First-principles data

Formula, Symmetry, Method, Result
C13H14FNO2S2Si, P-1, r²SCAN+rVV10, main component Vzz of the EFG tensor at F 30.0 ×10²¹ V/m²; EFG asymmetry (F) 0.09
Y₂Sc₂Sn₂N, #139, r2SCAN meta-GGA, main component Vzz of the EFG tensor at Y -3.42 ×10²¹ V/m²; EFG asymmetry (Y) 0.00; main component Vzz of the EFG tensor at Sc -7.20 ×10²¹ V/m²; EFG asymmetry (Sc) 0.23; Sc quadrupolar coupling magnitude 38.3 MHz; highest Sc NQR frequency 8.16 MHz
KPbSnBr₅, #15, r²SCAN+rVV10, main component Vzz of the EFG tensor at K 1.36 ×10²¹ V/m²; EFG asymmetry (K) 0.09; K quadrupolar coupling magnitude 1.98 MHz; highest K NQR frequency 0.992 MHz; main component Vzz of the EFG tensor at Pb 14.5 ×10²¹ V/m²; EFG asymmetry (Pb) 0.51
SrCu₂Au₃, #191, r2SCAN meta-GGA, main component Vzz of the EFG tensor at Sr 4.30 ×10²¹ V/m²; EFG asymmetry (Sr) 0.00; Sr quadrupolar coupling magnitude 31.7 MHz; highest Sr NQR frequency 5.28 MHz; main component Vzz of the EFG tensor at Cu -3.64 ×10²¹ V/m²; EFG asymmetry (Cu) 0.00